* orthorhombic langbeinite-type K2Cd2(SO4)3: r2SCAN energy above hull 0.0 meV/atom, cohesive energy 4.20 eV/atom, density 3.67 g/cm³; vs lab value: density = 3.7 g/cm³ (orthorhombic, single crystal)